{"compound": "beta-Ga2O3", "space_group": "C2/m", "system": "Be on Ga's site next to Zr on Ga's site, charge +1, spin 1/2, on the Ga site with 4 O at a mean 1.84 Å and the Ga site with 6 O at a mean 2.00 Å, about C1 symmetry, nucleus: O with 1 Be at 1.61 Å and 2 Ga at 1.83 to 1.95 Å, 2.67 Å from the atom with the most spin", "method": "HSE06", "p-orbital spin population in the atom's PAW sphere [electrons]": 0.018}
{"compound": "HZO (HfZrO4)", "space_group": "Pc", "system": "La–Y complex (LaZr–YHf), polar orthorhombic phase, Hf and Zr in alternate (001) planes, charge -1, spin 1/2, about C1 symmetry, nucleus: O with 1 Hf at 2.06 Å, 1 O at 2.08 Å, 1 Zr at 2.13 Å and 1 La at 2.33 Å, with the most spin", "method": "HSE06", "remark": "this charge is never the stable one", "p-orbital spin population in the atom's PAW sphere [electrons]": 0.459}
{"compound": "InGaZnO4", "space_group": "P2/m", "system": "N on O's site next to N on O's site, Ga and Zn ordered in rows, charge +2, spin 1, on the O site with 2 Ga and 2 Zn at a mean 1.99 Å and the O site with 3 In and 1 Zn at a mean 2.12 Å, about C1 symmetry, nucleus: O with 2 Ga at 1.85 to 2.13 Å and 2 Zn at 2.03 to 2.04 Å, 4.04 Å from the atom with the most spin", "method": "HSE06", "remark": "the ground state is unsure", "p-orbital spin population in the atom's PAW sphere [electrons]": 0.009}
{"compound": "MgO", "space_group": "Fm-3m", "system": "Li on Mg's site next to N on O's site, charge +3, spin 1/2, about Cs symmetry, nucleus: Li with 3 O at 1.84 to 1.85 Å, 1 N at 1.86 Å and 3 Mg at 2.45 Å, part of the defect, 1.86 Å from the atom with the most spin", "method": "HSE06", "p-orbital spin population in the atom's PAW sphere [electrons]": 0.006}
{"compound": "θ-alumina", "space_group": "C2/m", "system": "vacancy–H complex (Va_O–H_i), charge 0, spin 1/2, on the O site with 3 Al at a mean 1.79 Å, about Cs symmetry, nucleus: O with 4 Al at 1.80 to 1.99 Å, 1.8 Å from the atom with the most spin, mean of 2 alike", "method": "HSE06", "remark": "this charge is never the stable one", "p-orbital spin population in the atom's PAW sphere [electrons]": 0.023}
{"compound": "ferroelectric orthorhombic hafnium oxide", "system": "N–Si complex (NO–SiHf), charge 0, spin 1/2, on the O site with 3 Hf at a mean 2.10 Å, about C1 symmetry, nucleus: O with 4 Hf at 2.11 to 2.27 Å, 2.88 Å from the atom with the most spin", "method": "HSE06", "remark": "this charge is never the stable one; the electron may be partly the host's own", "p-orbital spin population in the atom's PAW sphere [electrons]": 0.013}
{"compound": "bixbyite indium oxide", "space_group": "Ia-3", "system": "N–Zn complex (NO–ZnIn), charge +1, spin 1/2, on the In site with 6 O at a mean 2.19 Å, about C1 symmetry, nucleus: O with 1 N at 1.37 Å, 1 Zn at 2.15 Å and 1 In at 2.49 Å, 1.37 Å from the atom with the most spin", "method": "HSE06", "p-orbital spin population in the atom's PAW sphere [electrons]": 0.201}
{"compound": "monoclinic zirconia", "space_group": "P2_1/c", "system": "Si–H complex (Si_Zr–H_i), charge 0, spin 1/2, about C1 symmetry, nucleus: O with 1 H at 1.00 Å and 3 Zr at 2.17 to 2.26 Å, 2.92 Å from the atom with the most spin", "method": "HSE06", "remark": "this charge is never the stable one", "p-orbital spin population in the atom's PAW sphere [electrons]": 0.068}